| Compound | Method | Remark | Result |
|---|---|---|---|
| Cr on Zr's site in free-standing monolayer 1T-ZrSe2 | r²SCAN+rVV10 | depends on the cell's size; a lower bound, as the guest's own compounds aren't counted; not checked against measurements | neutral dopant formation energy in Zr-rich conditions with bcc Cr as the dopant reference 3.12 eV; neutral dopant formation energy in Se-rich conditions with bcc Cr as the dopant reference -1.37 eV |
| single Mo atom adsorbed on a suspended 2H-WSe2 monolayer | rev-vdW-DF2 | the same atoms are lower as another defect; not checked against measurements | formation energy of the neutral defect relative to bulk bcc Mo 5.90 eV |
| substitutional CH3 on the N site in a freestanding h-BN monolayer | r²SCAN+rVV10 | the same atoms are lower as another defect; depends on the cell's size; not checked against measurements | formation energy when neutral (from graphite, H2 gas and N2 gas) 3.48 eV |
| substitutional defect F_Te in an unsupported 2H-MoTe2 sheet one monolayer thick | rev-vdW-DF2 | not checked against measurements | formation energy for charge state q = 0, with μ_Te from solid Te and the other species referenced to F2 gas -1.07 eV |
| B_i (intralayer) in free-standing monolayer 2H-MoS2 | HSE | the same atoms are lower as another defect; not checked against measurements | charge-neutral formation energy, α-B reference 3.66 eV |
| Se-site F in free-standing 1T-PtSe2 single layer | HSE | a hybrid suits the metal reservoir poorly; a lower bound, as the guest's own compounds aren't counted; not checked against measurements | neutral-state formation energy, Pt-rich, relative to F2 gas for F -1.28 eV; neutral-state formation energy, Se-rich, relative to F2 gas for F -0.50 eV |
| substitutional defect Si_Mo in an unsupported 2H-MoSe2 sheet one monolayer thick | HSE | not checked against measurements | formation energy when neutral (from diamond-structure Si and bcc Mo) 3.96 eV |
| substitutional defect Nb_S in an unsupported 2H-WS2 sheet one monolayer thick | rev-vdW-DF2 | a lower bound, as the guest's own compounds aren't counted; not checked against measurements | neutral dopant formation energy in W-rich conditions with bcc Nb as the dopant reference 3.43 eV; neutral dopant formation energy in S-rich conditions with bcc Nb as the dopant reference 4.68 eV |
| Al adatom on free-standing phosphorene | HSE | not checked against measurements | formation energy of the neutral defect relative to bulk fcc Al 1.67 eV |
| Cl on S's site in free-standing monolayer 1T-SnS2 | HSE | depends on the cell's size; not checked against measurements | neutral-defect formation energy versus Cl2(g) and α-S 0.08 eV |
| Sn-site Ga in free-standing 1T-SnSe2 single layer | r²SCAN+rVV10 | a lower bound, as the guest's own compounds aren't counted; not checked against measurements | E^f[D^0] at the Sn-rich limit, with solid Ga as the Ga reservoir 0.88 eV; E^f[D^0] at the Se-rich limit, with solid Ga as the Ga reservoir -0.24 eV |
| substitutional Se on the Ge site in a freestanding puckered GeSe monolayer | r²SCAN+rVV10 | the same atoms are lower as another defect; not checked against measurements | formation energy when neutral (from solid Se and diamond-structure Ge) 1.18 eV; ΔE_f, neutral charge state, Ge-rich conditions 1.35 eV; ΔE_f, neutral charge state, Se-rich conditions 1.02 eV |
| W on Zr's site in free-standing monolayer 1T-ZrS2 | HSE | not checked against measurements | formation energy when neutral (from bcc W and hcp Zr) 4.50 eV |
| Pd on Pt's site in free-standing monolayer 1T-PtS2 | r²SCAN+rVV10 | not checked against measurements | formation energy when neutral (from fcc Pd and fcc Pt) 0.60 eV |
| S-site Au in free-standing 1T-HfS2 single layer | HSE | depends on the cell's size; not checked against measurements | formation energy when neutral (from fcc Au and α-S) 3.08 eV |
| Te interstitial embedded within the layer of free-standing monolayer GaTe | r²SCAN+rVV10 | the same atoms are lower as another defect; not checked against measurements | ΔH_f (neutral, Δμ_Te = 0, bulk Te reference) 1.45 eV; ΔE_f, neutral charge state, Ga-rich conditions 2.17 eV; ΔE_f, neutral charge state, Te-rich conditions 1.45 eV |
| As substitutional at the In site of freestanding single-layer InSe | r²SCAN+rVV10 | not checked against measurements | neutral-defect formation energy with μ_As and μ_In from solid As and solid In 2.35 eV |